Computed values

Compound  Symmetry  Case  Theory  Result
ζ-Fe2N-type V$_{2}$C  -  -  r2SCAN  bulk modulus B$_{0}$ 260 GPa
cubic Sr$_{2}$AlVO$_{6}$  Fm$\bar{3}$m  -  r2SCAN  E$_{f}$ -3.12 eV atom⁻¹
monoclinic NiMnO$_{2}$F$_{2}$  P2/c  -  r²SCAN+U  volume 10.1 A^3/atom
InGaTe2  R3m  temperature: 600, bands: hse06, doping: 19  Boltzmann transport at a constant relaxation time (r²SCAN's bands fitted to HSE06's, with spin-orbit coupling)  Seebeck coefficient at 600 K and a hole concentration of 10¹⁹ cm⁻³ in the constant relaxation time approximation 235 μV K⁻¹; hole conductivity effective mass at 600 K and a carrier concentration of 10¹⁹ cm⁻³ 0.25 m0; hole Fermi-surface complexity factor (carrier density 10¹⁹ cm⁻³, T = 600 K) 1.3; peak thermoelectric power factor (PF) for holes at 600 K with a constant relaxation time of 10 fs 7.6 μW/(cm K²); (S²σ)_max for hole doping along the highest-PF axis (CRTA, τ = 10 fs, T = 600 K) 15.1 μW/(cm K²); thermoelectric power factor (PF) anisotropy ratio, best/worst axis, with hole doping optimised for the best axis (T = 600 K) 4.0
tetragonal Mg$_{6}$Au$_{3}$Sn (105) surface  P4/mmm  -  PBEsol  work function φ 3.90 eV
monoclinic Bi$_{4}$Ti$_{3}$O$_{12}$  Pc  -  r²SCAN+U  elastic shear modulus 55 GPa; modulus of elasticity 136 GPa
VRuB4  Pmmn  -  r2SCAN  bulk modulus B$_{0}$ 282 GPa
hexagonal Pa$_{3}$Tc$_{2}$RuSn$_{3}$  P$\bar{6}$2m  -  r²SCAN, from the Fermi surface  average plasma frequency ω$_{p}$ 1.97 eV
monoclinic MgGa$_{11}$Nb$_{3}$O$_{24}$  Cm  -  r2SCAN  E$_{f}$ -2.31 eV atom⁻¹
trigonal MgZn$_{7}$O$_{8}$ (10$\bar{1}$0) surface  P3m1  -  r2SCAN  surface formation energy 1.14 J/m²
tetragonal Al$_{2}$SiSe  I$\bar{4}$2d  -  r2SCAN  BTE-calculated LTC along the a axis at 300 K using r2SCAN 18.49 W/(m·K); lattice thermal conductivity along the b axis at 300 K (BTE, r2SCAN) 18.49 W/(m·K); c-axis lattice thermal conductivity at 300 K from the Boltzmann transport equation with r2SCAN 17.46 W/(m·K); phonon mean free path at which the normalized cumulative κ$_{L}$ reaches 0.5 (BTE with r2SCAN, T = 300 K) 118.7 nm; lattice contribution to the thermal conductivity at 300 K (directional average, single isotope per element, r2SCAN + BTE) 19.00 W/(m·K); four-phonon scattering fraction for heat-carrying modes at 300 K from the Boltzmann transport equation with r2SCAN 7.5 %
La5Bi2O12  C2/m  -  r²SCAN, from the optical spectrum  Drude plasma energy ħω_p 1.28 eV
trigonal La$_{4}$Ti$_{2}$W$_{7}$O$_{27}$  P321  -  r2SCAN  E$_{f}$ -2.81 eV atom⁻¹
RbLi3Lu2O5  Cmcm  (010) surface  r2SCAN  surface formation energy 0.82 J/m²
orthorhombic MgAuGa  Pnma  -  r2SCAN  intermediate-to-maximum principal plasma frequency ratio 0.95; solar absorption efficiency of a flat surface 29 %; T$_{vis}$ (daylight, 10 nm thick film) 24 %; LSPR quality factor −ε′/ε″ (λ = 300 nm) 1.28; spectral reflectance at 300 nm 68 %; reflectance difference between polarizations at 300 nm 9 points
cubic BiAs  Fm$\bar{3}$m  -  r²SCAN+rVV10  magnetization M 0.00 μB/atom
monoclinic TlNbO$_{2}$F$_{2}$  Pc  -  r2SCAN  clamped-ion permittivity ε$_{∞}$ computed with the r2SCAN functional 4.17
orthorhombic Cr$_{2}$O$_{3}$F  Pmn2$_{1}$  -  r2SCAN  E$_{f}$ -2.44 eV atom⁻¹
monoclinic NaRuO$_{2}$ (110) surface  C2/m  -  r2SCAN  work function φ 3.94 eV
YTh3C2As2  R-3m  -  isotropic Eliashberg theory in r²SCAN  T$_{c}$ obtained from the isotropic Eliashberg equations with the r²SCAN functional 0.6 K
tetragonal Ta$_{5}$SiSb$_{2}$ (100) surface  I4/mcm  -  r²SCAN+rVV10  work function φ 4.23 eV
Li2HfTiRhIrGeSi  R3m  temperature: 900, bands: hse06, carriers: holes, doping: 19  phonons at Γ and the response to a field (r²SCAN)  low-frequency dielectric constant used as input to AMSET 27.5; effective energy of the polar optical phonons 33 meV
BaCu2GeTe4  P3121  temperature: 600, bands: hse06, carriers: electrons, doping: 19  strained cells' stresses (r²SCAN+rVV10)  longitudinal elastic stiffness given to AMSET 68 GPa
monoclinic Cs$_{2}$Cd$_{2}$Te$_{3}$  C2/c  temperature: 300  Boltzmann equation in r²SCAN+rVV10  average κ$_{L}$ at 300 K (BTE, r2SCAN) 0.42 W/(m·K); lattice thermal conductivity along the least conductive direction at 300 K (BTE, r2SCAN) 0.35 W/(m·K); lattice thermal conductivity anisotropy ratio κ$_{max}$/κ$_{min}$ at 300 K (BTE, r2SCAN) 1.34; mode-averaged phonon linewidth normalized by frequency at 300 K in r2SCAN with van der Waals corrections 3.8 %; coherence fraction κ$_{C}$/(κ$_{P}$ + κ$_{C}$) at 300 K in vdW-corrected r2SCAN 32 %
Rb3KLi2Fe2F12  P4/nmm  -  r2SCAN  elastic shear modulus 24 GPa; modulus of elasticity 62 GPa
KO₆SbTi₂  Pma2, orthorhombic  -  r2SCAN  volume 13.1 A^3/atom
monoclinic As$_{2}$TeS$_{2}$  P2$_{1}$/c  -  r²SCAN+rVV10  bulk modulus B$_{0}$ 21 GPa
monoclinic Bi$_{2}$O(SeO$_{4}$)$_{2}$  C2/m  -  r2SCAN  elastic shear modulus 16 GPa; modulus of elasticity 42 GPa
monoclinic Ca$_{2}$InGa$_{2}$Si$_{3}$O$_{12}$F  P2$_{1}$/m  -  r2SCAN  ρ 4.29 g/cm³; energy relative to the most stable decomposition products 27 meV per atom; cohesive energy 5.74 eV atom⁻¹
trigonal NaMn$_{2}$Te$_{3}$  P$\bar{3}$m1  double counting: following, bands: r2scan, kelvin: 600, wavelength: 5000  r²SCAN+DMFT at 600 K with no U on the anions  E$_{g}$ from paramagnetic DMFT optics 0.0 eV; reflectivity at 5000 nm (DMFT) 74 %; absorption coefficient at a wavelength of 5000 nm from dynamical mean-field theory 17.6 per μm; DMFT optical conductivity integrated up to 0.5 eV, normalized to the band-structure value 83 %; DMFT solar absorptance of a flat metal surface 73 %; DMFT luminous transmittance of a 10 nm thick metallic film 66 %
orthorhombic Cu$_{24}$MgAl$_{7}$S$_{32}$  Cmm2  -  r2SCAN  reflectance difference between polarizations at 555 nm 2 points
changchengite (BiIrS)  -  -  r²SCAN+rVV10  magnetization M 0.00 μB/atom